r²SCAN run on Ti4MnIr5 [P4/mmm] finished: nearest neighbours (Ti–Ir) = 2.64 Å, nearest neighbours (Mn–Ir) = 2.70 Å
r2SCAN+rVV10 run on Na2TlRhCl6 [R3] finished: nearest neighbours (Rh–Cl) = 2.35 Å, nearest neighbours (Na–Cl) = 2.72 Å, nearest neighbours (Tl–Cl) = 2.98 Å